## Ga4GeAs3 (space group P-43m), (111) surface
r²SCAN results
remark: on the Ga side of (111), next to Ga
E_FS(H2O dissociation, adjacent fragments, r²SCAN): -1.31 eV

## Hf6C2N5 (space group R-3m, #166), (0001) surface
r²SCAN results
remark: on (0001), O next to Hf, H to N
E_FS(H2O dissociation, adjacent fragments, r²SCAN): -0.87 eV

## Hg2Cs (space group Imma, #74), (1 0 1) surface
r²SCAN results
remark: on (101), next to Cs and Hg
E_FS(H2O dissociation, adjacent fragments, r²SCAN): 0.19 eV

## NiFeB (space group Fmmm, #69), (3 1 1) surface
r²SCAN results
remark: on (311), O next to Fe and Ni, H to B and Ni
E_FS(H2O dissociation, adjacent fragments, r²SCAN): -0.90 eV

## GaTa3C2 (space group P63/mmc, #194), (0001) surface
r²SCAN results
remark: on the Ta side of (0001), next to Ta
E_FS(H2O dissociation, adjacent fragments, r²SCAN): -3.32 eV

## PdW2Ta (space group P4/mmm, #123), (0 0 1) surface
r²SCAN results
remark: on the first side of (001), next to Pd
E_FS(H2O dissociation, adjacent fragments, r²SCAN): -0.53 eV

## HgOsTa2 (space group P4/nmm, #129), (0 0 1) surface
r²SCAN results
remark: on (001), next to Hg
E_FS(H2O dissociation, adjacent fragments, r²SCAN): 0.73 eV

## Mg2SrN2 (space group P-3m1, #164), (01-11) surface
r²SCAN results
remark: on (01−11), O next to Sr, H to N
E_FS(H2O dissociation, adjacent fragments, r²SCAN): -2.21 eV

## Ti3MgN (space group Pm-3m, #221), (1 0 0) surface
r²SCAN results
remark: on the MgTi side of (100), next to Mg and Ti
E_FS(H2O dissociation, adjacent fragments, r²SCAN): -2.55 eV

## CaY3Sb4S12 (space group Pm), (100) surface
r²SCAN results
remark: on the first side of (100), O next to Y, H to S
E_FS(H2O dissociation, adjacent fragments, r²SCAN): -0.32 eV

## Cd8K16OTe15 (space group Pmn21, #31), (0 1 0) surface
r²SCAN results
remark: on (010), O next to K, H to O
E_FS(H2O dissociation, adjacent fragments, r²SCAN): -1.46 eV

## Pd4Ni12B (space group Im-3m, #229), (1 1 1) surface
r²SCAN results
remark: on the B side of (111), O next to B, H to Ni
E_FS(H2O dissociation, adjacent fragments, r²SCAN): -2.46 eV

## AuPd5Ac2 (space group P4/mmm, #123), (1 1 2) surface
r²SCAN results
remark: on (112), nearest to Pd
E_FS(H2O dissociation, adjacent fragments, r²SCAN): -1.37 eV

## Zr13Hg6N8 (space group R-3m), (0001) surface
r²SCAN results
remark: on (0001), next to Hg
E_FS(H2O dissociation, adjacent fragments, r²SCAN): 0.52 eV

## Cr3O5 (space group Cmcm, #63), (1 -1 0) surface
r²SCAN results
remark: on (1−10), O next to Cr, H to O
E_FS(H2O dissociation, adjacent fragments, r²SCAN): -0.97 eV

## MnN (space group P4/mmm, #123), (1 1 0) surface
r²SCAN results
remark: on the first side of (110), O next to Mn, H to N
E_FS(H2O dissociation, adjacent fragments, r²SCAN): -0.25 eV

## AlPt6Ni (space group P4/mmm, #123), (1 1 2) surface
r²SCAN results
remark: on (112), O next to Al and Ni, H to Pt
E_FS(H2O dissociation, adjacent fragments, r²SCAN): -1.00 eV

## Ti7NbN8 (space group Fm-3m), (100) surface
r²SCAN results
remark: on the TiN side of (100), O next to Ti, H to N
E_FS(H2O dissociation, adjacent fragments, r²SCAN): -0.67 eV

## Zn4Pt9Ni2Mg (space group Pmmm, #47), (1 0 1) surface
r²SCAN results
remark: on the MgNiPt5Zn side of (101), O next to Mg and Pt, H to Pt
E_FS(H2O dissociation, adjacent fragments, r²SCAN): -0.78 eV